{"compound": "LaYPdZn", "space_group": "F4̄3m", "method": "HSE06", "remark": "without LO-TO splitting", "highest optical phonon frequency at Γ [cm^-1]": 134}